According to r2SCAN+rVV10, SrGe5(P2Se6)3 (space group Pc) has a density of 4.46 g/cm^3, an energy relative to competing phases of 45 meV/atom and a cohesive energy per atom of 3.40 eV atom⁻¹. According to r2SCAN, YMgSeS (space group Cmcm) has a density of 4.16 g/cm^3, an energy relative to competing phases of 152 meV/atom, a cohesive energy per atom of 4.55 eV atom⁻¹ and a DOS(EF) of 0.30 per eV per atom. At the r2SCAN+rVV10 level, In4O5(NO3)2 (space group C2/c) shows a density of 4.75 g/cm^3, an energy relative to competing phases of 82 meV/atom and a cohesive energy per atom of 4.18 eV atom⁻¹. At the r2SCAN+rVV10 level, CdZn3Sb8O16 (space group P1) shows a density of 5.85 g/cm^3 and a cohesive energy per atom of 4.11 eV atom⁻¹. According to r2SCAN, ScHfPd6 (space group Fm-3m) has a density of 11.39 g/cm^3, an energy relative to competing phases of -8 meV/atom, a cohesive energy per atom of 5.27 eV atom⁻¹ and a DOS(EF) of 0.18 per eV per atom. According to r2SCAN+rVV10, BaSr3Ti4O12 (space group P4/mmm) has a density of 5.41 g/cm^3, an energy relative to competing phases of 3 meV/atom and a cohesive energy per atom of 6.61 eV atom⁻¹. According to r2SCAN, Ag10Pb3S2F4 (space group I4/mmm) has a density of 8.90 g/cm^3, an energy relative to competing phases of 23 meV/atom and a DOS(EF) of 0.16 per eV per atom. At the PBEsol level, La4InS3 (space group Pm-3m) shows a density of 5.92 g/cm^3 and a DOS(EF) of 0.31 per eV per atom. At the r2SCAN level, TmHO (space group P21/c) shows a density of 7.90 g/cm^3 and an energy relative to competing phases of 44 meV/atom. According to r2SCAN+rVV10, LaOsGe3 (space group I4mm) has a density of 9.11 g/cm^3, an energy relative to competing phases of -57 meV/atom, a cohesive energy per atom of 5.57 eV atom⁻¹ and a DOS(EF) of 0.38 per eV per atom. According to r2SCAN, InTaCl3 (space group R3) has a density of 4.90 g/cm^3, an energy relative to competing phases of 79 meV/atom, a cohesive energy per atom of 4.06 eV atom⁻¹ and a DOS(EF) of 0.09 per eV per atom. According to r2SCAN, Ba3ZnSb2O9 (space group P-3m1) has a density of 6.99 g/cm^3 and a cohesive energy per atom of 4.87 eV atom⁻¹.